First-principles data

Task: estimate the r2SCAN-D4//ωB97X-D3(BJ) result for the gas-phase ion-pair formation e⁻ + RuCpMe(CO)2 → RuCp(CO)2⁺ + CH3⁻ + e⁻ (remark: not checked against measurements).
Answer: thermochemical threshold at 0 K 9.35 eV

Q: What does PBE0-D3(BJ)//ωB97X-D3(BJ) give for e + MoBr(CO) → CO + MoBr+ + 2e (dissociative ionization, gas phase) (remark: not checked against measurements)?
A: The thermochemical threshold at 0 K is 9.63 eV.

Task: estimate the PBE0-D3(BJ)//ωB97X-D3(BJ) result for the gas-phase dissociative ionization e⁻ + GeI2 → GeI + I⁺ + 2 e⁻ (remark: not checked against measurements).
Answer: thermochemical threshold at 0 K 13.10 eV

Q: What does PBE0-D3(BJ)//ωB97X-D3(BJ) give for the gas-phase dissociative electron attachment e⁻ + Ni(CO)3(SMe2) → Ni(CO)2(SMe2)⁻ + CO (remark: not checked against measurements; the double hybrid and the other functionals disagree)?
A: The thermochemical threshold at 0 K is 0.81 eV.

Q: What does r2SCAN-D4//ωB97X-D3(BJ) give for the electron-induced loss of a singly charged sulfur cation from gas-phase MoSCl leaving neutral MoCl and 2 free electrons (remark: not checked against measurements)?
A: The thermochemical threshold at 0 K is 14.89 eV.

Task: estimate the PBE0-D3(BJ)//ωB97X-D3(BJ) result for the gas-phase dissociative electron attachment e⁻ + La(SH)3 → La(SH)2⁻ + SH (remark: not checked against measurements; a ground state's spin is unsure).
Answer: thermochemical threshold at 0 K 2.87 eV

Task: estimate the ωB97M-V//ωB97X-D3(BJ) result for the gas-phase ion-pair formation e⁻ + SiCl(OMe) → Si(OMe)⁺ + Cl⁻ + e⁻ (remark: not checked against measurements).
Answer: thermochemical threshold at 0 K 7.19 eV

Task: estimate the PBE0-D3(BJ)//ωB97X-D3(BJ) result for the gas-phase dissociative ionization e⁻ + Zr(CF3)(OMe)3 → Zr(CF3)(OMe)2⁺ (rearranged) + OCH3 + 2 e⁻ (remark: not checked against measurements).
Answer: thermochemical threshold at 0 K 10.00 eV

Task: estimate the B2GP-PLYP-D3(BJ)//ωB97X-D3(BJ) result for the gas-phase ion-pair formation e⁻ + IrCp(CO)(NCMe) → Ir(CO)(NCMe)⁺ + Cp⁻ + e⁻ (NCMe: acetonitrile) (remark: not checked against measurements).
Answer: thermochemical threshold at 0 K 8.95 eV

Task: estimate the B2GP-PLYP-D3(BJ)//ωB97X-D3(BJ) result for the gas-phase dissociative ionization e⁻ + Si(NH2)(OMe) → Si(NH2)⁺ + OCH3 + 2 e⁻ (remark: not checked against measurements).
Answer: thermochemical threshold at 0 K 11.39 eV

Q: What does r2SCAN-D4//ωB97X-D3(BJ) give for the gas-phase dissociative electron attachment e⁻ + OEt → MeCHO + H⁻ (parent molecule: ethoxyl radical) (remark: not checked against measurements; a structure keeps a stray imaginary mode)?
A: The thermochemical threshold at 0 K is 0.18 eV.

Task: estimate the r2SCAN-D4//ωB97X-D3(BJ) result for the gas-phase ion-pair formation e⁻ + BeF → Be⁺ + F⁻ + e⁻ (remark: not checked against measurements).
Answer: thermochemical threshold at 0 K 11.61 eV

Q: What does B2GP-PLYP-D3(BJ)//ωB97X-D3(BJ) give for the reaction SeHCl(g) + e⁻ → SeCl⁻(g) + H(g) (remark: not checked against measurements)?
A: The thermochemical threshold at 0 K is 0.53 eV.

Q: What does r2SCAN-D4//ωB97X-D3(BJ) give for the gas-phase dissociative ionization e⁻ + MoI4 → MoI3⁺ + I + 2 e⁻ (remark: not checked against measurements; includes a large, rough spin-orbit shift)?
A: The thermochemical threshold at 0 K is 10.52 eV.

Q: What does CCSD(T)//ωB97X-D3(BJ) give for the gas-phase dissociative ionization e⁻ + WO2S → WOS + O⁺ + 2 e⁻ (remark: not checked against measurements; a ground state's spin is unsure)?
A: The thermochemical threshold at 0 K is 19.92 eV.

Task: estimate the CCSD(T)//ωB97X-D3(BJ) result for the electron-induced loss of a singly charged chlorine cation from gas-phase MgCl(OH) leaving neutral Mg(OH) and 2 free electrons (remark: not checked against measurements).
Answer: thermochemical threshold at 0 K 17.70 eV